DFT results

## CaRu$_2$B$_6$ [Immm]
r2SCAN results
reflectance (450 nm): 41 %
reflectance (550 nm): 51 %
reflectance (633 nm): 54 %
reflectance (650 nm): 54 %

## K$_2$CdUS$_4$ [P2/m]
r2SCAN+rVV10 results
volume: 25.2 Å³ per atom

## LiAuAl [P6$_3$/mmc]
r2SCAN results
states at the Fermi level per eV per atom of its element (Au 5d): 0.070
states at the Fermi level per eV per atom of its element (Al 3p): 0.45

## In$_2$WO$_6$ [P4$_2$/mnm]
r2SCAN shifted to the HSE06 gap results
refractive index at long wavelengths: 2.18
electronic permittivity: 4.74
refractive index at 589 nm: 2.26
birefringence at long wavelengths: 0.104
birefringence at 589 nm: 0.107
Abbe number: 20

## Ca$_2$Mg$_2$Al$_{15}$ [R$\bar{3}$m]
r2SCAN results
electrons per atom (filled shells, Al 3p): 2.3
band centre from the Fermi level (filled shells, Al 3p): -3.85 eV

## TiTa$_5$W$_4$ [P4/mmm]
r2SCAN results
energy of formation: -0.06 eV per atom

## Hf$_2$AuAl [P4/mmm]
r2SCAN results
nearest neighbours (Hf–Al): 2.95 Å
nearest neighbours (Hf–Au): 2.96 Å

## LaYRh$_2$In$_4$ [Amm2]
r2SCAN results
wavelength (dip in reflectance): 550 nm
reflectance (dip in reflectance): 47 %

## quadruple perovskite YCu$_3$Co$_4$O$_{12}$
HSE06 results
calculated band gap: 2.19 eV

## Nb$_2$RhSi$_2$ [C2/m]
r2SCAN results
resistivity times mean free path along worst axis: 31.9 ×10⁻¹⁶ Ω m²

## K$_2$CdSnCl$_6$ [R3]
r2SCAN+rVV10 results
mean electron mass: 0.49 electron masses

## KBeCrO$_3$ [P2$_1$/m]
HSE06 results
sizes of the largest moments within atomic spheres (Cr): 2.42 μB

## H$_5$IO$_6$ [P2$_1$/c]
r2SCAN+rVV10 results
mean Bader basin volume (H): 1.5 Å³
mean Bader basin volume (I): 8.4 Å³
mean Bader basin volume (O): 15.2 Å³

## Rb4YPu3O12 [Immm]
r2SCAN+U results
energy of formation: -2.72 eV per atom

## La$_5$Pd$_5$Pt$_2$ [C2/m]
r2SCAN results
mean Bader charge (La): 1.51 e
mean Bader charge (Pd): -1.01 e
mean Bader charge (Pt): -1.25 e

## Y$_3$Ag$_3$Ge$_2$Si [P$\bar{6}$2m]
r2SCAN results
nearest neighbours (Ag–Si): 2.72 Å
nearest neighbours (Ag–Ge): 2.74 Å
nearest neighbours (Y–Si): 2.96 Å